Calculated properties

LDA (VWN) gives BaSrNbTiO6 (No. 99) (1/1 SL) a density of states within about 0.4 eV of the Fermi energy of 0.196 states/eV per atom.